First-principles data

HSE06 run on RbAlO2 (Fd-3m, no. 227) finished: calculated energy band gap = 5.14 eV
r2SCANh run on Mg8Hg3CdS12 (P1) finished: calculated energy band gap = 2.92 eV
r2SCAN+rVV10 run on Cs3SbI(111) (C2/m, no. 12) finished: γ_surf = 0.22 J m-2
HSE06 run on ordered Mg0.875Zn0.125AlON (P1, no. 1) finished: enthalpy of formation = -2.02 eV/atom